{"compound": "C14H14Cl2N2O4Zn", "space_group": "C2/c", "method": "DFT-HSE06", "computed Eg [eV]": 4.07}
{"compound": "Ru2CuZn9", "space_group": "P4/mmm", "method": "DFT-r2SCAN", "intraband plasma frequency [eV]": 3.89, "square root of the mean-square Fermi velocity [×10⁵ m/s]": 4.49, "interconnect figure of merit ρλ [×10⁻¹⁶ Ω m²]": 17.3, "minimum plasma frequency [eV]": 2.52, "max. plasma freq. [eV]": 4.42, "product of resistivity and electron mean free path along the most favourable axis [×10⁻¹⁶ Ω m²]": 14.1}
{"compound": "AgPb4O4Cl", "space_group": "P4/n", "method": "r2SCAN+rVV10", "elastic constant C16 [GPa]": 10.3}
{"compound": "C9H12Cl2NO4P", "space_group": "P-1", "method": "DFT-HSE06", "computed direct band gap [eV]": 3.45, "computed band gap with SOC [eV]": 3.44}
{"compound": "Y2Cu5Ga5", "space_group": "Pmmm", "method": "DFT-r2SCAN", "ε2^inter(3 eV)": 15, "ε2^inter(5 eV)": 8.5}
{"compound": "NaTlMgF6", "space_group": "P4_2nm", "method": "DFT-r2SCAN", "volume per atom [Å3/atom]": 13.5}
{"compound": "CsYVCl6", "space_group": "P312", "method": "r2SCAN+U+rVV10", "energy separation to the next valence band of the same spin [eV]": 0.00, "absolute energy difference between the majority- and minority-spin VBMs [eV]": 2.44}
{"compound": "RaMoN3", "space_group": "C2/m", "method": "DFT-r2SCAN", "electron effective mass along the b axis [m₀]": 1.1, "conduction-band effective mass at 20° from [101] [m₀]": 17, "conduction-band effective mass at 18° from [10−1] [m₀]": 35}